* a free-standing (001) film of 10 cation layers cut from rutile (P42/mnm) GeO2, 2×2 cell, with 8 H2O taken up on each face per 78 Å² cell: r2SCAN+rVV10 (remark: not checked against measurements; sensitive to the arrangement of H; the k-mesh can miss a band edge) ionisation energy (mean of both faces) 6.38 eV, electron affinity (mean of both faces) 3.50 eV, calculated band gap (counting any surface states) 2.88 eV
* substrate-free (100) slab of 6 cation planes cut from body-centered tetragonal GaN (space group P42/mnm), indexed on a 5.5 × 5.5 × 3.2 Å cell, 2×1 cell, with 4 H2O taken up on each face per 35 Å² cell: one-shot HSE06 on r2SCAN+rVV10 orbitals and geometries (remark: this method missed its lab check; sensitive to the arrangement of H; the k-mesh can miss a band edge) ionisation energy (from the bulk band edge, mean of both faces) 4.96 eV
* a free-standing (101) film of 6 cation layers cut from anatase (I41/amd) TiO2, 2×1 cell, bare, doped with 2 N for O and 1 O vacancy per 39 Å² cell, dopants in the middle layers: r2SCAN+rVV10 (remark: not checked against measurements; the k-mesh can miss a band edge) ionisation energy (face with the higher vacuum level) 7.23 eV, ionisation energy (face with the lower vacuum level) 7.17 eV, electron affinity (face with the higher vacuum level) 4.94 eV, electron affinity (face with the lower vacuum level) 4.88 eV, calculated band gap (counting any surface states) 2.29 eV
* unsupported (100) nanosheet comprising 6 cationic layers of orthorhombic Pca21-Hf<sub>0.5</sub>Zr<sub>0.5</sub>O<sub>2</sub>, polar axis c, Hf and Zr in alternate planes, 1×2 cell, bare, doped with 1 Ca for Hf and 1 O vacancy per 51 Å² cell, dopants in the second cation layer at the face with the lower vacuum level before doping: one-shot HSE06 on r2SCAN+rVV10 orbitals and geometries (remark: not checked against measurements; includes a move of the O vacancy to the surface; the k-mesh can miss a band edge) ionisation energy (face with the higher vacuum level before doping) 8.36 eV, ionisation energy (face with the lower vacuum level before doping) 8.05 eV, electron affinity (face with the higher vacuum level before doping) 2.97 eV, electron affinity (face with the lower vacuum level before doping) 2.67 eV, calculated band gap (counting any surface states) 5.38 eV
* slab model of the monoclinic Hf<sub>0.5</sub>Zr<sub>0.5</sub>O<sub>2</sub> (001) surface (P21/c, free-standing, 6 cation layers), Hf and Zr in alternate planes, 2×1 cell, bare, doped with 2 Nd for Hf and 1 O vacancy per 53 Å² cell, dopants in the middle layers: r2SCAN+rVV10 (remark: not checked against measurements; the k-mesh can miss a band edge; 4f levels left out) ionisation energy (face with the higher vacuum level before doping) 7.56 eV, ionisation energy (face with the lower vacuum level before doping) 7.35 eV, electron affinity (face with the higher vacuum level before doping) 3.96 eV, electron affinity (face with the lower vacuum level before doping) 3.75 eV, calculated band gap (counting any surface states) 3.60 eV
* anatase TiO<sub>2</sub> (101) (bulk I41/amd, free-standing slab, 6 cation layers), 2×1 cell, bare, doped with 2 Sm for Ti and 1 O vacancy per 39 Å² cell, dopants in the middle layers: r2SCAN+rVV10 (remark: not checked against measurements; the k-mesh can miss a band edge; 4f levels left out) ionisation energy (face with the higher vacuum level) 7.71 eV, ionisation energy (face with the lower vacuum level) 7.38 eV, electron affinity (face with the higher vacuum level) 5.01 eV, electron affinity (face with the lower vacuum level) 4.67 eV, calculated band gap (counting any surface states) 2.70 eV
* a free-standing (110) film of 6 cation layers cut from rutile (P42/mnm) GeO2, 2×1 cell, bare, doped with 2 Sc for Ge and 1 O vacancy per 36 Å² cell, dopants in the outermost cation layer: one-shot HSE06 on r2SCAN+rVV10 orbitals and geometries (remark: not checked against measurements; the k-mesh can miss a band edge) ionisation energy (face near the dopants) 8.11 eV, ionisation energy (far face) 9.07 eV, electron affinity (face near the dopants) 4.74 eV, electron affinity (far face) 5.70 eV, calculated band gap (counting any surface states) 3.37 eV
* free-standing rutile (P42/mnm) GeO<sub>2</sub>(110) slab with 6 cation layers, 2×1 cell, bare, doped with 1 Si for Ge per 36 Å² cell, dopants in the middle layers: one-shot HSE06 on r2SCAN+rVV10 orbitals and geometries (remark: not checked against measurements; the k-mesh can miss a band edge) ionisation energy (face with the higher vacuum level) 9.12 eV, ionisation energy (face with the lower vacuum level) 9.07 eV, electron affinity (face with the higher vacuum level) 5.72 eV, electron affinity (face with the lower vacuum level) 5.66 eV, calculated band gap (counting any surface states) 3.40 eV
* free-standing rutile (P42/mnm) TiO<sub>2</sub>(110) slab with 6 cation layers, 2×1 cell, bare, doped with 2 La for Ti and 1 O vacancy per 38 Å² cell, dopants in the second cation layer: one-shot HSE06 on r2SCAN+rVV10 orbitals and geometries (remark: not checked against measurements; the k-mesh can miss a band edge) ionisation energy (face near the dopants) 8.42 eV, ionisation energy (far face) 8.39 eV
* a free-standing (001) film of 6 cation layers cut from antipolar orthorhombic (Pbca) Hf0.5Zr0.5O2, indexed on a 10.0 × 5.2 × 5.1 Å cell, Hf and Zr in alternate planes, bare, doped with 2 Y for Hf and 1 O vacancy per 53 Å² cell, dopants in the middle layers: one-shot HSE06 on r2SCAN+rVV10 orbitals and geometries (remark: not checked against measurements; the k-mesh can miss a band edge) ionisation energy (face with the higher vacuum level) 7.81 eV, ionisation energy (face with the lower vacuum level) 7.32 eV, electron affinity (face with the higher vacuum level) 2.79 eV, electron affinity (face with the lower vacuum level) 2.30 eV, calculated band gap (counting any surface states) 5.02 eV
* a free-standing (101) film of 8 cation layers cut from monoclinic (P21/c) Hf0.5Zr0.5O2, Hf and Zr in alternate planes, with 3 H2O taken up on each face per 41 Å² cell: one-shot HSE06 on r2SCAN+rVV10 orbitals and geometries (remark: this method missed its lab check; sensitive to the arrangement of H; the k-mesh can miss a band edge) ionisation energy (from the bulk band edge, mean of both faces) 6.84 eV
* unsupported (100) nanosheet comprising 6 cationic layers of orthorhombic Pca21-HfO<sub>2</sub>, polar axis c, 1×2 cell, bare, doped with 1 Ba for Hf and 1 O vacancy per 51 Å² cell, dopants in the second cation layer: one-shot HSE06 on r2SCAN+rVV10 orbitals and geometries (remark: not checked against measurements; includes a lasting rearrangement of the host; the k-mesh can miss a band edge) ionisation energy (face near the dopants) 8.35 eV, ionisation energy (far face) 8.44 eV, electron affinity (face near the dopants) 2.80 eV, electron affinity (far face) 2.89 eV, calculated band gap (counting any surface states) 5.55 eV
* t-HfO<sub>2</sub> (112) slab in vacuum (P42/nmc, 8 cation layers), indexed on a 3.6 × 3.6 × 5.2 Å cell, with 1 × (O added as a peroxide) on each face per 36 Å² cell: r2SCAN+rVV10 (remark: not checked against measurements; the k-mesh can miss a band edge) ionisation energy (mean of both faces) 6.86 eV, electron affinity (mean of both faces) 2.74 eV, calculated band gap (counting any surface states) 4.12 eV
* free-standing rutile (P42/mnm) SnO<sub>2</sub>(100) slab with 6 cation layers, 2×1 cell, with 3 HF taken up on each face per 30 Å² cell: r2SCAN+rVV10 (remark: not checked against measurements; some molecules are loosely bound and turn easily; sensitive to the arrangement of H; the k-mesh can miss a band edge) ionisation energy (mean of both faces) 8.86 eV, electron affinity (mean of both faces) 6.62 eV, calculated band gap (counting any surface states) 2.24 eV